Computed values

Formula  Space group  System  Method  Remark  Result  expt.
bismuth tellurobromide  P3m1, no. 156  -  vdW-DF-cx  -  net magnetic moment 0.00 μB per atom  -
antiperovskite Sr3SnO  Pm-3m  -  HSE06 hybrid DFT  -  computed least direct gap 0.18 eV; density 4.84 g/cm³; energy above competing phases -49 meV/atom  density 4.78 g/cm³ (perovskite type)
K2Hg3S4  Ibam, no. 72  -  r2SCAN meta-GGA  -  volume 26.9 Å³ per atom  -
CsIO2F4  P-1, no. 2  -  HSE06 hybrid DFT  -  computed band gap 4.77 eV  -
SmMgTl  P-62m, no. 189  -  DFT (PBE)  -  bulk modulus 52 GPa  -
La3Mn2Ga3O12  R3, no. 146  -  r2SCAN meta-GGA  the magnetic order is undecided  largest atomic moment 4.24 μB; magnetisation 0.10 T; lead of parallel spins over the best other order -19 meV per magnetic atom  -
PtSnSe  Pca2_1, no. 29  -  r2SCAN meta-GGA  -  formation energy -0.64 eV per atom  -
NbS2  R3m  -  DFT (PBE)  -  density 3.92 g/cm³; energy above competing phases -14 meV/atom; cohesive energy 5.43 eV/atom; states at Fermi level 0.95 per eV per atom  density 4.4 g/cm³ (rhombohedral, 298 K); NbS2 (phase not stated): cohesive energy 5.68 eV per atom
LiIrPb  Pnma  -  r2SCAN meta-GGA  -  net magnetic moment 0.00 μB per atom  -
LiMnGeF7  Pnn2, no. 34  -  r2SCAN+rVV10  -  formation energy -2.87 eV per atom  -
iron phosphorus trisulfide  P-1, no. 2  -  r2SCAN+rVV10  -  net magnetic moment 0.00 μB per atom  -
Li3MnH5  Cm  -  r2SCAN meta-GGA  -  largest atomic moment 3.56 μB; magnetisation 0.00 T; lead of parallel spins over the best other order -144 meV per magnetic atom  -
TlMnPO4  Pna2_1, no. 33  -  r2SCAN+U  -  largest atomic moment 4.11 μB; magnetisation 0.00 T; lead of parallel spins over the best other order -6 meV per magnetic atom  -
CmW4C4  I4/m, no. 87  -  r2SCAN meta-GGA  -  largest atomic moment 6.49 μB; magnetisation 0.00 T; size of the spin polarisation at Fermi level 0.0 %; lead of parallel spins over the best other order -5 meV per magnetic atom  -
Zr3O4Te2  P4/nmm  -  HSE06 hybrid DFT  -  computed band gap 1.37 eV  -
Mg2Cd2O3(OH)2  P-3m1, no. 164  -  r2SCAN+rVV10  -  density 5.39 g/cm³; energy above competing phases 32 meV/atom; cohesive energy 4.15 eV/atom  -
CaFe2O4  C2/c  double counting: following, kelvin: 600  PBEsol+DMFT at 600 K, paramagnetic  -  paramagnet's gap by DMFT 3.8 eV; paramagnet's largest lasting local moment along one axis by DMFT 4.7 μB; largest instantaneous local moment along one axis by DMFT 4.75 μB  CaFe2O4 (Pnma): band gap 1.9 eV (p-type)
NiMn(SeO3)2  P2_1/c, no. 14  -  r2SCAN+U  -  largest altermagnetic splitting 0.17 eV; mean altermagnetic splitting 0.046 eV; lead of the best altermagnetic order over the best other 3.3 meV per magnetic atom  -
PaSe2Cl  P21/m  -  optB86b-vdW  -  net magnetic moment 0.00 μB per atom  -
Hg2OBr  C2/c, no. 15  -  r2SCAN+D4  -  density 9.59 g/cm³; energy above competing phases 14 meV/atom  -
Na2Ca3V2F12  Cm  -  r2SCAN+U  -  volume 13.8 Å³ per atom  -
CsCr(CO3)2  R-3  -  r2SCAN+U  -  density 3.68 g/cm³; energy above competing phases -70 meV/atom  -
nickel chromate  Cmcm, no. 63  -  DFT (PBE)  -  net magnetic moment 0.00 μB per atom  -
lithium niobate  Ama2, no. 40  -  r2SCAN meta-GGA  -  formation energy -2.61 eV per atom  LiNbO3 (R3c): formation enthalpy -1338 kJ/mol